DFT results

NbPdS₄Se₂Ta (space group Cm, No. 8) | r2SCAN+D3(BJ) | volume: 20.2 Å³ per atom
CdCuHgMgO₄ (space group Cm, No. 8) | PBEsol | volume: 13.3 Å³ per atom
VB4 (space group C2/m) | PET-MAD-S 1.6 (machine-learned potential) | volume: 7.6 Å³ per atom
B₂CuZr₂ (space group Cmmm, No. 65) | PBEsol | volume: 12.9 Å³ per atom
ordered Cd₀.₇₅Zn₀.₂₅Se₀.₇₅Te₀.₂₅ (space group Cm, No. 8), at 4.5 GPa | PBEsol | volume: 26.0 Å³ per atom
Co₅Cr (space group P6̄2m, No. 189) | PBEsol (remark: doubtful) | volume: 10.2 Å³ per atom
Ga2Al2As3Bi (space group Cmm2) | GFN1-xTB (tight binding) | volume: 26.2 Å³ per atom
SrPtTeO6 (space group P312) | r2SCAN | volume: 14.2 Å³ per atom